DFT results

crystal & system & method & remark & result \\
\hline
low-density amorphous structure of InGaZnO$_{4}$ at 4.75 grams per cubic centimetre & O atom (bonded to 1 In, 1 Ga and 1 Zn; 3.92 Å from the defect) at interstitial H (charge +1; as a hydroxyl; nearest metals Zn at 2.5 Å, In at 2.6 Å, Zn at 2.6 Å, In at 2.8 Å and In at 3.0 Å) & r2SCAN & not checked against measurements; a learned potential made the glass; without the cell's charged background, about 0.2 eV higher per unit of positive charge; with the core hole its sign may differ & initial-state ΔBE(O 1s) vs. the O mean in the defect-free film 0.42 eV; initial-state contribution to the O 1s binding energy shift, referenced to the same atom with no defect present 0.21 eV \\
amorphous mixed oxide of indium, gallium and zinc in the atomic proportions 5:1:6 & O atom (bonded to 4 Zn; 2.54 Å from the defect) at an O vacancy (charge +2; the missing O was bonded to 2 In and 2 Zn; nearest metals Zn at 2.3 Å, In at 2.4 Å, Zn at 2.5 Å, In at 2.6 Å and Zn at 3.0 Å) & r2SCAN & not checked against measurements; a learned potential made the glass; without the cell's charged background, about 0.2 eV higher per unit of positive charge; with the core hole its sign may differ & initial-state ΔBE(O 1s) vs. the O mean in the defect-free film 0.47 eV; initial-state contribution to the O 1s binding energy shift, referenced to the same atom with no defect present 0.48 eV \\
a-GaZnO (Ga:Zn = 1:1) & O atom (bonded to 4 Zn; 2.89 Å from the defect) at an O vacancy (charge +2; the missing O was bonded to 1 Ga and 3 Zn; nearest metals Ga at 2.5 Å, Zn at 2.6 Å, Zn at 2.7 Å, Zn at 2.8 Å and Ga at 3.6 Å) & r2SCAN & not checked against measurements; a learned potential made the glass; includes a lasting rearrangement of the glass; without the cell's charged background, about 0.2 eV higher per unit of positive charge; with the core hole its sign may differ & initial-state ΔBE(O 1s) vs. the O mean in the defect-free film 0.12 eV; initial-state contribution to the O 1s binding energy shift, referenced to the same atom with no defect present 0.64 eV \\
amorphous mixed oxide of indium, gallium and zinc in the atomic proportions 4:2:3 & O atom (neighbours Ga at 1.82 Å (which has 4 O), Ga at 1.96 Å (5 O), In at 2.09 Å (5 O)), pristine, quenched model 5 & r2SCAN & not checked against measurements; a learned potential made the glass & initial-state ΔBE(O 1s) vs. the O mean in the defect-free film 0.05 eV \\
am-Ga$_{2}$O$_{3}$ & O atom (bonded to 3 Ga; 2.85 Å from the defect) at an O vacancy holding one H (charge -1; as H on metal; the missing O was bonded to 3 Ga; nearest metals Ga at 1.8 Å, Ga at 1.9 Å, Ga at 2.4 Å, Ga at 3.3 Å and Ga at 3.6 Å) & r2SCAN & not checked against measurements; a learned potential made the glass; metals trap two of the electrons, and in HSE06 such forms are almost never as stable as charge +1; without the cell's charged background, about 0.2 eV higher per unit of positive charge; with the core hole its sign may differ & initial-state ΔBE(O 1s) vs. the O mean in the defect-free film -0.16 eV; initial-state contribution to the O 1s binding energy shift, referenced to the same atom with no defect present 0.24 eV \\
a-GaZnO (Ga:Zn = 1:5) & O atom (neighbours Zn at 1.91 Å (which has 3 O), Zn at 1.94 Å (3 O), Zn at 1.95 Å (5 O), Zn at 1.95 Å (4 O); 2.49 Å from the defect) at an O vacancy holding one H (charge -1; as H on metal; the missing O was bonded to 4 Zn; nearest metals Zn at 1.4 Å, Zn at 1.6 Å, Zn at 1.8 Å, Zn at 2.2 Å and Zn at 3.6 Å) & r2SCAN & not checked against measurements; a learned potential made the glass; metals trap two of the electrons, and in HSE06 such forms are almost never as stable as charge +1; without the cell's charged background, about 0.2 eV higher per unit of positive charge; with the core hole its sign may differ & initial-state ΔBE(O 1s) vs. the O mean in the defect-free film -0.32 eV; initial-state contribution to the O 1s binding energy shift, referenced to the same atom with no defect present -0.72 eV \\
a-GaZnO (Ga:Zn = 2:1) & O atom (neighbours Ga at 1.81 Å (which has 4 O), Ga at 1.84 Å (4 O), Zn at 2.04 Å (4 O)), pristine, quenched model 1 & r2SCAN & not checked against measurements; a learned potential made the glass & initial-state ΔBE(O 1s) vs. the O mean in the defect-free film 0.11 eV \\
amorphous mixed oxide of indium, gallium and zinc in the atomic proportions 2:1:1 & O atom (bonded to 2 In, 1 Ga and 1 Zn; 2.92 Å from the defect) at interstitial H (charge -1; as H on metal; nearest metals Ga at 1.8 Å, In at 2.0 Å, Zn at 2.5 Å, In at 3.1 Å and Ga at 3.2 Å) & r2SCAN & not checked against measurements; a learned potential made the glass; usually not the lowest form at this charge; without the cell's charged background, about 0.2 eV higher per unit of positive charge; with the core hole its sign may differ & initial-state ΔBE(O 1s) vs. the O mean in the defect-free film 0.17 eV; initial-state contribution to the O 1s binding energy shift, referenced to the same atom with no defect present -0.14 eV \\
amorphous mixed oxide of indium, gallium and zinc in the atomic proportions 1:1:2 & O atom (bonded to 1 In and 2 Zn; to 1 In, 1 Ga and 1 Zn without the defect; 2.44 Å from the defect) at an O vacancy holding one H (charge -1; as H on metal; the missing O was bonded to 2 Ga and 1 Zn; nearest metals Ga at 1.6 Å, Zn at 2.0 Å, In at 3.0 Å, Zn at 3.2 Å and Zn at 3.4 Å) & r2SCAN & not checked against measurements; a learned potential made the glass; it may ionize in a larger cell; metals trap two of the electrons, and in HSE06 such forms are almost never as stable as charge +1; includes a lasting rearrangement of the glass; without the cell's charged background, about 0.2 eV higher per unit of positive charge; with the core hole its sign may differ & initial-state ΔBE(O 1s) vs. the O mean in the defect-free film -0.75 eV; initial-state contribution to the O 1s binding energy shift, referenced to the same atom with no defect present -0.45 eV \\
amorphous mixed oxide of indium, gallium and zinc in the atomic proportions 10:1:1 & O atom (bonded to 4 In; 2.63 Å from the defect) at an O vacancy (charge +2; the missing O was bonded to 4 In; nearest metals In at 2.3 Å, In at 2.4 Å, In at 2.4 Å, In at 2.8 Å and In at 3.4 Å) & r2SCAN & not checked against measurements; a learned potential made the glass; without the cell's charged background, about 0.2 eV higher per unit of positive charge; with the core hole its sign may differ & initial-state ΔBE(O 1s) vs. the O mean in the defect-free film 0.63 eV; initial-state contribution to the O 1s binding energy shift, referenced to the same atom with no defect present 0.35 eV \\
amorphous In-Ga-Zn oxide (In:Ga:Zn = 1:3:2) & O atom (neighbours Ga at 1.83 Å (which has 4 O), Ga at 1.87 Å (4 O), Zn at 1.97 Å (4 O); 2.55 Å from the defect) at an O vacancy holding one H (charge +1; as H on metal; the missing O was bonded to 3 Ga and 1 Zn; nearest metals Ga at 1.8 Å, Ga at 2.2 Å, Ga at 2.3 Å, Zn at 2.3 Å and Ga at 2.9 Å) & r2SCAN & not checked against measurements; a learned potential made the glass; without the cell's charged background, about 0.2 eV higher per unit of positive charge; with the core hole its sign may differ & initial-state ΔBE(O 1s) vs. the O mean in the defect-free film 0.39 eV; initial-state contribution to the O 1s binding energy shift, referenced to the same atom with no defect present 0.54 eV \\
a-InZnO (In:Zn = 1:3) & O atom (bonded to 1 In and 3 Zn; 3.22 Å from the defect) at an O vacancy holding two H (charge 0; as two H on metals; the missing O was bonded to 1 In and 3 Zn; nearest metals Zn at 1.9 Å, Zn at 2.1 Å, Zn at 2.2 Å, In at 2.3 Å and Zn at 3.0 Å) & r2SCAN & not checked against measurements; a learned potential made the glass; with the core hole its sign may differ & initial-state ΔBE(O 1s) vs. the O mean in the defect-free film 0.26 eV; initial-state contribution to the O 1s binding energy shift, referenced to the same atom with no defect present 0.18 eV \\
amorphous mixed oxide of indium, gallium and zinc in the atomic proportions 3:1:1 & O atom (bonded to 3 In and 1 Zn; 2.77 Å from the defect) at an O vacancy holding two H (charge 0; as two H on metals; the missing O was bonded to 2 In and 2 Zn; nearest metals Zn at 1.9 Å, In at 2.2 Å, Zn at 2.5 Å, In at 2.5 Å and Zn at 3.0 Å) & r2SCAN & not checked against measurements; a learned potential made the glass; with the core hole its sign may differ & initial-state ΔBE(O 1s) vs. the O mean in the defect-free film 0.22 eV; initial-state contribution to the O 1s binding energy shift, referenced to the same atom with no defect present 0.10 eV \\
amorphous In-Ga-Zn oxide (In:Ga:Zn = 3:1:2) & O atom (bonded to 2 In and 2 Zn; 2.68 Å from the defect) at interstitial H (charge +1; as a hydroxyl; nearest metals Zn at 2.3 Å, Zn at 2.3 Å, Zn at 2.5 Å, In at 2.6 Å and In at 2.7 Å) & r2SCAN & not checked against measurements; a learned potential made the glass; without the cell's charged background, about 0.2 eV higher per unit of positive charge; with the core hole its sign may differ & initial-state ΔBE(O 1s) vs. the O mean in the defect-free film 0.24 eV; initial-state contribution to the O 1s binding energy shift, referenced to the same atom with no defect present 0.11 eV \\
amorphous In-Ga-Zn oxide (In:Ga:Zn = 4:1:1) & O atom (bonded to 3 In; to 4 In without the defect; 3.33 Å from the defect) at an O vacancy holding one H (charge +1; as H on metal; the missing O was bonded to 4 In; nearest metals In at 2.0 Å, In at 2.3 Å, In at 2.6 Å, In at 2.6 Å and In at 3.5 Å) & r2SCAN & not checked against measurements; a learned potential made the glass; without the cell's charged background, about 0.2 eV higher per unit of positive charge; with the core hole its sign may differ & initial-state ΔBE(O 1s) vs. the O mean in the defect-free film 0.04 eV; initial-state contribution to the O 1s binding energy shift, referenced to the same atom with no defect present -0.04 eV \\